Calculated properties

formula & symmetry & system & functional & result \\
\hline
trigonal ordered Hf$_{0.5}$Ti$_{0.5}$Cl$_3$ & P$\bar{3}$1c, #163 & - & r²SCAN+U+rVV10 & electric field gradient V$_{zz}$ at Hf 0.054 ×10²¹ V/m²; (V$_{xx}$ − V$_{yy}$)/V$_{zz}$ at the Hf site 0.27; magnitude of C$_Q$(Hf) 4.37 MHz; maximum hafnium nuclear quadrupole resonance (NQR) frequency 0.929 MHz; electric field gradient V$_{zz}$ at Ti 4.43 ×10²¹ V/m²; (V$_{xx}$ − V$_{yy}$)/V$_{zz}$ at the Ti site 0.01 \\
tetragonal AcOs$_2$Si$_2$ & I4/mmm, #139 & - & r2SCAN meta-GGA & electric field gradient V$_{zz}$ at Ac -46.4 ×10²¹ V/m²; (V$_{xx}$ − V$_{yy}$)/V$_{zz}$ at the Ac site 0.00; electric field gradient V$_{zz}$ at Si 3.26 ×10²¹ V/m²; (V$_{xx}$ − V$_{yy}$)/V$_{zz}$ at the Si site 0.00 \\
tetragonal ordered ZrCuGe$_{0.5}$Si$_{0.5}$P & P$\bar{4}$m2, #115 & - & r2SCAN meta-GGA & G-modulus 93.2 GPa; modulus of elasticity in tension 229 GPa; lateral contraction ratio ν 0.23; theoretical density 6.34 g/cm3; inverse volume compressibility 141 GPa; universal anisotropy factor A$_U$ 0.11 \\
monoclinic Eu$_4$BiI$_5$ & C2/m, #12 & - & r²SCAN+rVV10 & density of states effective mass for electrons 0.57 m0; electron effective density of states (Nc) at 300 K 1.1e+19 cm^-3; separation between the lowest conduction band and the next one of the same spin 0.46 eV; hole effective mass 3.3 m0; density of states effective mass of holes 3.9 m0; effective density of states for holes at T = 300 K 1.9e+20 cm^-3 \\
SbTeCl & P63mc & - & r²SCAN+rVV10 & minimum antimony–chlorine bond distance d$_{min}$ 2.93 Å; minimum antimony–tellurium bond distance d$_{min}$ 2.95 Å \\
CaAu3In2 & P6/mmm & - & r2SCAN meta-GGA & ⟨V$_{Bader}$⟩(Ca) 16.1 Å^3; ⟨V$_{Bader}$⟩(Au) 26.0 Å^3; ⟨V$_{Bader}$⟩(In) 20.1 Å^3 \\
trigonal Ce$_6$CdSi$_2$S$_{14}$ & P3, #143 & - & r2SCAN meta-GGA & 5d orbital population per Ce atom (occupied states) 1.7; 4f orbital population per Ce atom (occupied states) 1.2; band center ε_4f − E$_{VBM}$ of occupied Ce states -0.29 eV; 4d orbital population per Cd atom (occupied states) 10; band center ε_4d − E$_{VBM}$ of occupied Cd states -8.92 eV; 3p orbital population per Si atom (occupied states) 2.1 \\
fluorite-type strontium dichloride & Fm$\bar{3}$m, #225 & - & r²SCAN+rVV10 & CBM effective mass 0.63 m0 \\
monoclinic Tl$_2$Ag$_2$NpSe$_4$ & C2/m, #12 & 237Np Mössbauer spectrum & r²SCAN+rVV10 & isomer shift (IS) at the Np site relative to NpAl$_2$ 3 mm/s \\
BaCaTiO4 & P21/m & - & r²SCAN shifted to the HSE06 gap & direct absorption edge (α = 1 μm⁻¹) 5.84 eV; computed onset–gap separation (E$_{onset}$ − E$_{gap}$) 0.16 eV; direct absorption edge (α = 10 μm⁻¹) 6.22 eV; linear absorption coefficient (direct transitions, 589 nm) 0.00 per μm; ideal solar cell efficiency for a 0.5 μm thick absorber with direct absorption only 0.0 % \\
rhombohedral SnP$_2$Se$_3$S$_3$ & R3, #146 & - & r²SCAN+rVV10 & CBM effective mass 0.35 m0 \\
monoclinic Bi$_3$CrSe$_6$ & P2$_1$/m, #11 & - & r²SCAN+rVV10 & bulk-to-shear modulus ratio 2.56; compressional wave velocity 2.83 km/s; shear-wave speed c$_s$ 1.43 km/s; average sound speed v$_{avg}$ 1.61 km/s; Debye temperature 159 K; κ$_L$,min 0.35 W/mK \\
DyNi4Si & Cmmm & - & r2SCAN meta-GGA & ρ × λ (worst axis) 15.0 ×10⁻¹⁶ Ω m² \\
monoclinic BaIn$_2$(P$_2$O$_7$)$_2$ & C2/c, #15 & - & r²SCAN shifted to the HSE06 gap & direct absorption edge (α = 1 μm⁻¹) 6.90 eV; computed onset–gap separation (E$_{onset}$ − E$_{gap}$) 0.70 eV; direct absorption edge (α = 10 μm⁻¹) 7.58 eV; linear absorption coefficient (direct transitions, 589 nm) 0.00 per μm; ideal solar cell efficiency for a 0.5 μm thick absorber with direct absorption only 0.0 % \\
tetragonal LaMnRhSi$_2$ & I$\bar{4}$m2, #119 & - & r2SCAN meta-GGA & volume 17.8 Å³/atom \\
Sr2Au4Zn3In & P-4m2 & - & r2SCAN meta-GGA & hyperbolic spectral bandwidth Δ(ħω) 0.00 eV; mean ε2 over 800–2500 nm (interband only, no Drude term) 45 \\
GeRuTe & P21/c & - & r2SCAN meta-GGA & electric field gradient V$_{zz}$ at Ge -21.4 ×10²¹ V/m²; (V$_{xx}$ − V$_{yy}$)/V$_{zz}$ at the Ge site 0.20; magnitude of C$_Q$(Ge) 102 MHz; maximum germanium nuclear quadrupole resonance (NQR) frequency 16.9 MHz; electric field gradient V$_{zz}$ at Ru 12.6 ×10²¹ V/m²; (V$_{xx}$ − V$_{yy}$)/V$_{zz}$ at the Ru site 0.93 \\
monoclinic Ca$_3$Pd$_2$Si$_4$ & C2/m, #12 & - & r2SCAN meta-GGA & bare conduction-electron plasma energy E$_p$ 3.67 eV; lowest bare plasma energy over all polarisations 1.87 eV; lowest plasmon frequency 14.44 eV; solar absorptance α$_s$ (opaque) 49 %; T$_{lum}$ (film thickness 10 nm) 35 %; hyperbolic spectral bandwidth Δ(ħω) 0.00 eV \\
monoclinic Hf$_2$CuSi$_2$ & C2/m, #12 & - & r2SCAN meta-GGA & mean atoms-in-molecules (AIM) charge on Hf 1.42 e; mean atoms-in-molecules (AIM) charge on Cu -0.69 e; mean atoms-in-molecules (AIM) charge on Si -1.08 e \\
monoclinic Ca$_6$Se$_5$S & C2/m, #12 & - & r²SCAN+rVV10 & CBM effective mass 0.40 m0 \\
Mg2FeIr5Si2 & P4/mbm & - & r2SCAN meta-GGA & g(E$_F$) 0.25 per eV per atom \\
monoclinic Mn$_5$Ru & C2/m, #12 & - & r2SCAN meta-GGA & ⟨V$_{Bader}$⟩(Mn) 13.1 Å^3; ⟨V$_{Bader}$⟩(Ru) 19.0 Å^3 \\
hexagonal chromium monophosphide (CrP) & P$\bar{6}$m2, #187 & - & r2SCAN meta-GGA & electric field gradient V$_{zz}$ at Cr -0.19 ×10²¹ V/m²; (V$_{xx}$ − V$_{yy}$)/V$_{zz}$ at the Cr site 0.00; magnitude of C$_Q$(Cr) 0.672 MHz; maximum chromium nuclear quadrupole resonance (NQR) frequency 0.336 MHz; electric field gradient V$_{zz}$ at P -0.48 ×10²¹ V/m²; (V$_{xx}$ − V$_{yy}$)/V$_{zz}$ at the P site 0.00 \\
monoclinic Sc$_2$Au$_2$Zn$_3$ & C2/m, #12 & - & r2SCAN meta-GGA & computed band gap E$_g$ 0.00 eV \\